{"compound": "TaRu5Si4", "space_group": "P4/mmm, #123", "system": "(110) surface, 6.2 Å thick layer", "method": "DFT-r2SCAN", "mean nearest-neighbour distance [Å]": 2.508, "geometric slab thickness excluding atomic radii [Å]": 4.596, "minimum atomic pair distance r_min [Å]": 2.451}